wurtzite AlN with Ca on 8.33% of the cation sites and Zr on 8.33% of the cation sites, (0001) film at -3% biaxial strain, one quasi-random Al40Ca4Zr4N48 cell, lowest unconstrained path found for polarization reversal in 48 formula units / r2SCAN+rVV10 (remark: not checked against measurements) / ferroelectric switching barrier 78.1 meV per formula unit
amorphous In-Ga-Zn oxide (In:Ga:Zn = 1:4:1), O atom (bonded to 2 Ga; to 2 Ga and 1 Zn without the defect; 1.56 Å from the defect) at interstitial H (charge +1; as a hydroxyl; nearest metals Ga at 2.3 Å, Ga at 2.4 Å, Zn at 2.5 Å, Zn at 2.6 Å and Ga at 3.1 Å) / HSE06 on r2SCAN geometries (remark: such values missed their lab check; a learned potential made the glass) / ¹⁷O quadrupolar coupling constant C_Q -4.66 MHz
Si(110) covered with hydrogen except at the reacting site, band of the bend of GeH bonded to Ge and two Si (2 modes per cell) at the reacting site after the step BH3(g) → BH2* + H* (at two bonded surface atoms (bare Ge and bare Ge)), cell area 1.3 nm² / r2SCAN+rVV10 (remark: not checked against measurements; the product may have lower forms) / integrated IR absorption intensity per cell, polarised along the surface normal 0.0 km/mol
Si0.5Ge0.5(100)(2×1) with two F per dimer (one on each atom), etch step (*Ge)(*Si)(*SiF)GeF + F2(g) → (*Si)(*SiF)GeF2 + *GeF (F2 breaking the Ge-Ge back bond), Ge bound before reaction to one F (1.75 Å), two Si (2.40 and 2.47 Å) and another Ge (2.43 Å), of which the 2.43 Å bond breaks, 1.22 nm² in-plane cell / HSE06-D3(BJ)//r2SCAN+rVV10 (remark: its k-points omit Γ, so the gap may be too wide; one random arrangement of the alloy) / computed electronic gap of the starting thin slab model, counting surface states 1.83 eV / HOMO level of the slab before the etch step (E_vac = 0) -7.37 eV / E_LUMO (slab, before reaction, vs. vacuum) -5.54 eV / computed HOMO–LUMO gap of the thin slab after the step (including surface states, any gaseous product removed) 2.01 eV / vacuum-aligned highest occupied level of the product slab, free of gaseous products -7.65 eV / vacuum-aligned lowest unoccupied level of the product slab, free of gaseous products -5.63 eV
B4C in Cm, #8, Ag_i / r2SCAN (remark: the guest may have taken a host atom's site) / nearest-neighbor Ag-C distance (charge state -2) 2.03 Å / nearest-neighbor Ag-C distance (charge state -3) 2.05 Å
a-HfO2 functionalized with OH at 6.7 groups/nm², Cl atom (in Cl4Ta; bonded to Ta; accepting an H bond from O) of the adsorbed product of the step O-H* + TaCl5 → O-TaCl4* + HCl, surface coverage 0.84 nm⁻² / PBEsol ΔSCF on r2SCAN+rVV10 geometries (remark: not checked against measurements; one small patch, and a learned potential made the glass; the product may have lower forms) / Cl 2p3/2 CLS relative to gas-phase TaCl5 (Cl bonded to Ta, averaged over 5 atoms) -3.23 eV
an isolated pair of neutral Os and Hg atoms, lowest electronic state found, relative to the separate atoms / scalar-relativistic r2SCAN (remark: not checked against measurements; lacks spin-orbit coupling, which matters here) / energy relative to the separated atoms at R = 2 Å 4.250 eV / energy relative to the separated atoms at R = 2.2 Å 1.171 eV / energy relative to the separated atoms at R = 2.4 Å -0.025 eV / energy relative to the separated atoms at R = 2.6 Å -0.378 eV
unsupported ultrathin film of alpha-phase Al2O3 (corundum, R-3c) consisting of 7 cation layers parallel to (0001), indexed on a 4.8 × 4.8 × 13.0 Å cell, 2×2 cell, bare, doped with 2 N for O and 1 O vacancy per 78 Å² cell, dopants in the second cation layer / LDA on r2SCAN+rVV10 geometries (remark: not checked against measurements; includes a move of the O vacancy to the surface) / solution energy with NH3 consumed and H2O released 3.666 eV per N / change in E_vac(dopant side) − E_vac(far side) due to doping 0.86 eV
Al(C2H5)3 adsorbate on gamma-TiAl(110) (Al termination) precovered with F at 17.5 nm⁻², surface cell area 1.37 nm² / r2SCAN+rVV10//rev-vdW-DF2 (remark: the same calculation in rev-vdW-DF2 missed its lab check on clean surfaces; the surface itself rearranges; an adsorbed state may be short-lived; it may split as it lands; the layer has a lower arrangement that the search missed; the search may have missed a lower arrangement of the layer; may include a further rebuilding of the surface; the slab's lower magnetic state isn't used; it binds differently on the clean surface) / ΔΔE_ads vs. clean surface (positive = weaker binding) 0.27 eV
Pt on Ta's site in amorphous Ta39Al14N47, mean over sites / RPBE on r2SCAN geometries (remark: not checked against measurements; a learned potential made the glass; some hops don't start from their lowest state; some hops differ from the host atom's; sites were chosen for an easy hop of the host's atom) / dopant–vacancy pair binding energy, adjacent Ta vacancy, positive if attractive -0.49 eV / vacancy-mechanism activation energy referenced to Ta self-diffusion, ΔE_m − E_b with E_b positive for attraction 0.17 eV
gaseous In(NH2)(NHtBu)2, name: amidobis(tert-butylamido)indium / ωB97M-V//ωB97X-D3(BJ) / energy change on structural relaxation of the cation after vertical ionization -0.55 eV
Mo3Si in Pm-3n, #223, La diffusion via vacancies, substitutional on the Mo site, paired with V_Mo / optB86b-vdW on r2SCAN geometries (remark: not checked against measurements; activation energies built on it missed their lab check) / migration energy along [010] 4.71 eV / upper-bound activation energy for migration in three dimensions 5.08 eV / E_saddle,max (solute hops) − E_min (solute–vacancy pair) 4.71 eV
A-La2O3, Zr_La–V_O, charge 0, spin 1/2, on the O site with 4 La at a mean 2.39 Å, about Cs symmetry, nucleus: Zr with 4 O at 2.06 to 2.24 Å, part of the defect and with the most spin / DD-PBE0 on HSE06 geometries (remark: hardly checked against measurements for such a metal; this charge is never the stable one; the isotropic part is numerically unsure by about 3 MHz; the isotropic part lacks core polarization) / isotropic ⁹¹Zr HFCC 64.4 MHz
gas-phase formation of WO(CH3)3F and Al(CH3)2F from WO(CH3)2F2 and Al(CH3)3 via ligand exchange / CCSD(T)//ωB97X-D3(BJ) (remark: not checked against measurements) / enthalpy change from reactants to products at 298 K -63.8 kJ mol⁻¹
In2SSe2 monolayer, α-In2Se3 structure, sulfur-indium-selenium-indium-selenium from the bottom, opposite-polarity state, independently optimized lattice, zero at the polar form with the fourfold cation beneath / LDA (remark: not checked against measurements) / ΔE_tot w.r.t. the polar polymorph 6.53 meV per 5-atom cell
rocksalt MgO, Ga_Mg–V_O, charge -1, atom: Mg with 5 O at 2.10 to 2.14 Å, 2.1 Å from the defect / r2SCAN (remark: leaves out electrons in basins with no nucleus) / Mg Bader charge q (ground state) 1.60 e / defect-induced change in the Bader charge on magnesium -0.07 e